Q: What does r²SCAN give for the (100) surface of SrPdF4 (I4/mcm)?
A: The ionization energy is 6.59 eV.

Q: What does r²SCAN give for the (001) surface of Hg5Ga2Se8 (I-4m2)?
A: The ionization energy is 5.59 eV.